First-principles data

amorphous InGaZnO$_{4}$ generated with a cooling rate of 270 K/ps, O atom (bonded to 2 In and 1 Ga; 2.99 Å from the defect) at an O vacancy (charge +2; the missing O was bonded to 1 In, 1 Ga and 1 Zn; nearest metals In at 1.9 Å, Zn at 2.0 Å, Ga at 2.5 Å, Ga at 3.1 Å and Ga at 3.3 Å) | DFT-r2SCAN (remark: such values missed their lab check; a learned potential made the glass; the sign means little, as η is near 1) | quadrupole coupling C_Q of ¹⁷O: 4.66 MHz | field-gradient asymmetry η: 0.99